Computed values

compound; space group; system; method; remark; result
tetragonal Mn3Co4Pt; P-4m2, tetragonal; +1.5% shear strain between [100] and [001]; GGA-PBEsol; doubtful: a reported test of magnetic order or of stability may not show what is said of it; net magnetization 0.26 Bohr magnetons per atom
trigonal Ti4S3SeTe4; P3m1, trigonal; -; rev-vdW-DF2; doubtful; density of states within about 0.4 eV of the Fermi energy 0.810 states/eV per atom
monoclinic SrMgAg2Au3; C2, monoclinic; -; GGA-PBEsol; -; formation energy from the elements -0.45 eV atom⁻¹
trigonal CsKGe2Sb2; P3m1, trigonal; on the lattice of CsKGe2As2; HSE; -; "theoretical Eg^dir 1.348 eV; median energy of optical excitations 3.783 eV"